| compound | case | functional | remark | ground-state partial charge on C from Bader analysis [e] | atoms-in-molecules (AIM) charge on C with the core vacancy present and its charge counted [e] | screening electrons gained by the adsorbate with the core hole (Bader count, which overstates charge transfer) |
|---|---|---|---|---|---|---|
| pristine GaAs (110) facet | C atom (bonded to 3 H and C; 2.7 Å above the adsorbate-free surface's top heavy atom) of intact adsorbed AlEt3, coverage 0.74 per nm² | r²SCAN on r²SCAN+rVV10 geometries | partly dissociated, with a bond stretched by over 18% | 0.05 | -1.11 | 0.21 |